HSE run on InAlS3 (P61) finished: computed band-gap energy = 3.5 eV
DD-r2SCANH run on monoclinic ScOF (P21/c) finished: computed band-gap energy = 7.9 eV
an optimally tuned hybrid with spin-orbit coupling run on CaOHI (Pnma, no. 62) finished: computed band-gap energy = 6.0 eV
r2SCAN+D4 run on ordered Ge₀.₆Si₀.₄Te (Cm, no. 8) finished: computed band-gap energy = 0.3 eV
HSE run on MgBe₂MoO₆ (magnesium beryllium molybdenum oxide) (R3̄, no. 148) finished: computed band-gap energy = 3.7 eV
r2SCAN+rVV10 run on Sr₃SnSe₄ (strontium tin selenide) (Pmm2, no. 25) finished: computed band-gap energy = 1.9 eV
DD-r2SCANH with spin-orbit coupling run on Rb2CdHfO4 (P2/m) finished: computed band-gap energy = 4.9 eV
GGA-PBE run on NbRh₅ intermetallic (R3̄m, no. 166) finished: computed band-gap energy = 0.0 eV
r²SCAN run on TiPtAl (P63/mmc) finished: computed band-gap energy = 0.0 eV
HSE run on ZnCu₂SiO₄ (C2/c, no. 15) finished: computed band-gap energy = 2.9 eV
HSE run on PbCl2-type BaBrCl (Pnma) finished: computed band-gap energy = 5.6 eV
HSE run on CsBaInTe₃ (cesium barium indium telluride) (Cmcm, no. 63) finished: computed band-gap energy = 1.5 eV